Computed values

According to B2GP-PLYP-D3(BJ)//ωB97X-D3(BJ), gaseous B(CF3)2⁻ (triplet, anion of: bis(trifluoromethyl)boron) (remark: a ground state's spin is unsure) has a triplet-to-singlet electronic energy change of 0.16 eV. According to ωB97M-V//ωB97X-D3(BJ), gaseous NI2⁺ (triplet, cation of: nitrogen diiodide) (remark: the singlet is spin-contaminated, so the true gap may differ much; a ground state's spin is unsure) has a triplet-to-singlet electronic energy change of 0.07 eV. At the PBE0-D3(BJ)//ωB97X-D3(BJ) level, gaseous Sc(MeCp) (name: (methylcyclopentadienyl)scandium) (remark: the singlet is spin-contaminated, so the true gap is probably about twice this) shows a triplet-to-singlet electronic energy change of 0.21 eV. At the B2GP-PLYP-D3(BJ)//ωB97X-D3(BJ) level, gaseous CrOBr3⁻ (triplet, anion of: tribromooxochromium) (remark: the singlet is spin-contaminated, so the true gap is probably about twice this) shows a triplet-to-singlet electronic energy change of 0.33 eV. According to ωB97M-V//ωB97X-D3(BJ), gaseous NbS2⁻ (triplet, anion of: niobium disulfide) (remark: the singlet is spin-contaminated, so the true gap is probably about twice this) has a triplet-to-singlet electronic energy change of 0.12 eV. At the r2SCAN-D4//ωB97X-D3(BJ) level, gaseous ZrClBr2⁻ (triplet, anion of: dibromochlorozirconium) (remark: the singlet is spin-contaminated, so the true gap may differ much; a ground state's spin is unsure) shows a triplet-to-singlet electronic energy change of 0.06 eV. At the B2GP-PLYP-D3(BJ)//ωB97X-D3(BJ) level, gaseous ZrCl(OMe) (name: chloro(methoxo)zirconium) (remark: the singlet is spin-contaminated, so the true gap may differ much; a ground state's spin is unsure) shows a triplet-to-singlet electronic energy change of 0.10 eV. According to PBE0-D3(BJ)//ωB97X-D3(BJ), gaseous V(OiPr)2⁺ (triplet, cation of: diisopropoxovanadium) (remark: the singlet is spin-contaminated, so the true gap is probably about twice this) has a triplet-to-singlet electronic energy change of 0.34 eV.